{"compound": "GaAl3Sb2As2", "space_group": "Pmm2, no. 25", "method": "DFT (r2SCAN)", "mean interatomic distance between antimony and its 4 nearest neighbouring atoms [Å]": 2.630}
{"compound": "In2SbP", "space_group": "Cm", "method": "DFT (r2SCAN)", "mean interatomic distance between antimony and its 4 nearest neighbouring atoms [Å]": 2.790, "mean interatomic distance between phosphorus and its 4 nearest neighbouring atoms [Å]": 2.613}
{"compound": "Ga3SbN2", "space_group": "Cmc21", "method": "DFT (r2SCAN)", "mean interatomic distance between antimony and its 4 nearest neighbouring atoms [Å]": 2.601}
{"compound": "In3AlAs2SbP", "space_group": "Cm, no. 8", "method": "hybrid DFT (HSE06)", "mean interatomic distance between antimony and its 4 nearest neighbouring atoms [Å]": 2.725, "mean interatomic distance between phosphorus and its 4 nearest neighbouring atoms [Å]": 2.551}
{"compound": "In4AlSb3P2", "space_group": "Cm, no. 8", "method": "DFT (r2SCAN)", "mean interatomic distance between antimony and its 4 nearest neighbouring atoms [Å]": 2.777, "mean interatomic distance between phosphorus and its 4 nearest neighbouring atoms [Å]": 2.570}
{"compound": "MgCdSi2SbAs3", "space_group": "P1, no. 1", "method": "hybrid DFT (HSE06)", "mean interatomic distance between antimony and its 4 nearest neighbouring atoms [Å]": 2.671}
{"compound": "Ga6N2SbAs3", "space_group": "P1, no. 1", "method": "DFT (PBEsol)", "mean interatomic distance between antimony and its 4 nearest neighbouring atoms [Å]": 2.576}
{"compound": "Zn2Sn2AsBiSb2", "space_group": "C2, no. 5", "method": "DFT (r2SCAN)", "mean interatomic distance between antimony and its 4 nearest neighbouring atoms [Å]": 2.734, "mean interatomic distance between bismuth and its 4 nearest neighbouring atoms [Å]": 2.832}
{"compound": "ordered Ga0.75Al0.25Sb", "space_group": "Pm, no. 6", "method": "DFT (r2SCAN)", "mean interatomic distance between antimony and its 4 nearest neighbouring atoms [Å]": 2.660}
{"compound": "SrMg2BiSb", "space_group": "Cmcm, no. 63", "method": "hybrid DFT (HSE06)", "mean interatomic distance between antimony and its 4 nearest neighbouring atoms [Å]": 2.872}
{"compound": "InGa3Sb3As", "space_group": "Pm, no. 6", "method": "DFT (r2SCAN)", "mean interatomic distance between antimony and its 4 nearest neighbouring atoms [Å]": 2.684, "mean interatomic distance between arsenic and its 4 nearest neighbouring atoms [Å]": 2.560}